First-principles data

## Hf3SiO8 (space group I-42m), (001) surface
band alignment (HSE06, as a correction to r²SCAN) results
remark: about 0.4 eV more on a face of like energy
barrier for electrons from GaAs by HSE06: 1.42 eV
limiting barrier from GaAs by HSE06 at the most stable face: 1.42 eV

## antiferroelectric orthorhombic lead hafnium oxide(001) surface
band alignment (HSE06, as a correction to r²SCAN) results
barrier for electrons from GaAs by HSE06: 2.62 eV
barrier for holes from GaAs by HSE06: -0.06 eV
limiting barrier from GaAs by HSE06 at the most stable face: -0.06 eV